Simulation summary

TaWMoP3 [#156], (11-20) facet, 9.7-Å-thick slab; DFT (PBEsol); WF 4.47 eV
GaAl2As3, (100) thin film, ~8 Å thick ({110} of the parent cubic lattice), outermost As replaced by Sb; r2SCAN meta-GGA; CBM depth below vacuum 4.03 eV
ordered Ta0.5Nb0.5Ru [#123], W at the Ta position, -0.8% equibiaxial strain parallel to (001), W doping level 25%; DFT (PBE); mean density of states in a window of roughly ±0.4 eV centred on E_F 0.865 states/eV per atom
Ruddlesden-Popper barium orthoplumbate, (001) facet, 6.6-Å-thick slab; PBE+D3; calculated direct gap E_g,dir 1.888 eV
Ge3C [#8]; DFT (PBE); a 12.10 Å; unit-cell edge length b 3.660 Å; lattice constant c 10.56 Å; lattice angle β of the conventional cell 115.1 degrees
ordered TiSi0.5Ge0.5 [#12], (100) facet, 8.7-Å-thick slab; WC; WF 3.74 eV
2H-aluminum nitride; MS2; calculated band gap 4.38 eV; vs measured: band gap 5.9 eV (wurtzite, 300 K)
antifluorite diiridium phosphide, (111) facet, 12.9-Å-thick slab; r2SCAN meta-GGA; mean density of states in a window of roughly ±0.2 eV centred on E_F 0.379 states/eV per atom
ordered Hf0.25Zr0.5Ti0.25O2 [#121]; DFT (PBEsol); calculated largest E_g near the Fermi energy 3.402 eV; calculated HOMO-LUMO gap 3.402 eV
Ca2GaSn [#38]; DFT (PBE); mean density of states in a window of roughly ±0.4 eV centred on E_F 0.388 states/eV per atom
tin nitride (Sn3N4) [#159], C at the N position (site 4 of 4), 1/16 substitution; r2SCAN meta-GGA; total spin moment per cell 1 Bohr magnetons; max. atomic spin moment m_s 0.426 Bohr magnetons
GeSi5C2 [Pmm2], neutral C vacancy (site 2 of 2), 32-atom cell, from the pure elements; PBE+D3 (remark: doubtful: it includes the strain energy of another functional's geometry); E_form 1.71 eV